DFT results

Task: estimate the PBEsol result for wurtzite AlN with Ca on 8.33% of the cation sites and Zr on 8.33% of the cation sites ((0001) film at -3% biaxial strain, one quasi-random Al40Ca4Zr4N48 cell) (remark: the same calculation in r2SCAN+rVV10 missed its lab check).
Answer: thickness-extensional coupling factor squared, k_t² 3.6 %

Task: estimate the r2SCAN result for Be-doped wurtzite ZnO with Be on 4.17% of cation sites (fully relaxed Zn46Be2O48 supercell, one special quasi-random structure) (remark: not checked against measurements).
Answer: thickness-extensional coupling factor squared, k_t² 7.4 %

Task: estimate the LDA result for Mg-Sn co-doped wurtzite GaN with 4.17% Mg and 4.17% Sn on the cation sites (fully relaxed Ga44Mg2Sn2N48 supercell, one special quasi-random structure) (remark: not checked against measurements).
Answer: thickness-extensional coupling factor squared, k_t² 2.1 %

Q: What does PBEsol give for Zn-Si co-doped wurtzite GaN with 8.33% Zn and 8.33% Si on the cation sites ((0001) film, equibiaxial strain 0%, one SQS realization, cell contents Ga40Zn4Si4N48) (remark: not checked against measurements)?
A: The thickness-extensional coupling factor squared, k_t² is 1.3 %.

Task: estimate the r2SCAN result for wurtzite Al0.75Sc0.25N doped with Si (6.25% of cation sites), charge-compensated by cation vacancies (2.08% of cation sites) (fully relaxed Al32Sc12Si3N48 supercell, one special quasi-random structure) (remark: the same calculation in r2SCAN+rVV10 missed its lab check).
Answer: thickness-extensional coupling factor squared, k_t² 14.8 %

Q: What does r²SCAN+rVV10 give for wurtzite AlN with Mg on 25% of the cation sites and Ta on 12.5% of the cation sites (stress-free, one quasi-random Al30Mg12Ta6N48 cell) (remark: this method missed its lab check)?
A: The thickness-extensional coupling factor squared, k_t² is 15.4 %.

Task: estimate the PBEsol result for Zn-Hf co-doped wurtzite Al0.75Sc0.25N with 2.08% Zn and 2.08% Hf on the cation sites (fully relaxed Al34Sc12HfZnN48 supercell, one special quasi-random structure) (remark: the same calculation in r2SCAN+rVV10 missed its lab check).
Answer: thickness-extensional coupling factor squared, k_t² 17.7 %

Task: estimate the LDA result for Zn-Hf co-doped wurtzite AlN with 8.33% Zn and 8.33% Hf on the cation sites ((0001) film, equibiaxial strain +3%, one SQS realization, cell contents Al40Zn4Hf4N48) (remark: the same calculation in r2SCAN+rVV10 missed its lab check).
Answer: thickness-extensional coupling factor squared, k_t² 23.4 %